* tetragonal Nd4SbTe3 [I4/mmm]: anisotropic Eliashberg theory in r2SCAN r2SCAN superconducting critical temperature from the anisotropic Eliashberg equations 0.4 K
* monoclinic TaTi5N6 [C2/m]: anisotropic Eliashberg theory in r2SCAN r2SCAN superconducting critical temperature from the anisotropic Eliashberg equations 18.2 K
* trigonal HgSb2 [P-3m1]: anisotropic Eliashberg theory in r2SCAN r2SCAN superconducting critical temperature from the anisotropic Eliashberg equations 2.4 K
* tetragonal CdPt7Si2 [I4/mmm]: anisotropic Eliashberg theory in r2SCAN r2SCAN superconducting critical temperature from the anisotropic Eliashberg equations 0.0 K
* HfZr5N5 [C2/m]: anisotropic Eliashberg theory in r2SCAN r2SCAN superconducting critical temperature from the anisotropic Eliashberg equations 5.5 K
* tetragonal NbSc4N5 [I4/m]: anisotropic Eliashberg theory in r2SCAN r2SCAN superconducting critical temperature from the anisotropic Eliashberg equations 8.9 K
* orthorhombic NbTaB3 [Cmcm]: anisotropic Eliashberg theory in r2SCAN r2SCAN superconducting critical temperature from the anisotropic Eliashberg equations 1.4 K
* Pr2Cu2Sn3 [Cmcm]: anisotropic Eliashberg theory in r2SCAN r2SCAN superconducting critical temperature from the anisotropic Eliashberg equations 0.0 K
* triclinic Al2Zn3Ag4 [P-1]: anisotropic Eliashberg theory in r2SCAN r2SCAN superconducting critical temperature from the anisotropic Eliashberg equations 0.0 K
* orthorhombic Pt2RhBa6 [Pnnm]: anisotropic Eliashberg theory in r2SCAN r2SCAN superconducting critical temperature from the anisotropic Eliashberg equations 0.0 K
* hexagonal AuThSi [P-6m2]: anisotropic Eliashberg theory in r2SCAN r2SCAN superconducting critical temperature from the anisotropic Eliashberg equations 6.2 K
* tetragonal Ni2Sc3 [I4/mmm]: anisotropic Eliashberg theory in r2SCAN r2SCAN superconducting critical temperature from the anisotropic Eliashberg equations 0.2 K
* Ba2PdCu [R3m]: anisotropic Eliashberg theory in r2SCAN r2SCAN superconducting critical temperature from the anisotropic Eliashberg equations 0.0 K
* C15 Pt2Ca: anisotropic Eliashberg theory in r2SCAN r2SCAN superconducting critical temperature from the anisotropic Eliashberg equations 0.9 K
* monoclinic GaPdY2 [P21/m]: anisotropic Eliashberg theory in r2SCAN r2SCAN superconducting critical temperature from the anisotropic Eliashberg equations 0.3 K
* SmAuGa [Pnma]: anisotropic Eliashberg theory in r2SCAN r2SCAN superconducting critical temperature from the anisotropic Eliashberg equations 1.2 K